Within r2SCAN meta-GGA, Co2PdNi(11-20) (P-6m2, no. 187) (5.1 Å slab) is found to have an E_surf of 2.01 J/m2.
Within r2SCAN meta-GGA, V substituting for Zr in a sheet of ZrS2 (25% V) is found to have a total spin moment ms of the cell of 1 μB and a largest atomic spin magnetic moment of 1.169 μB.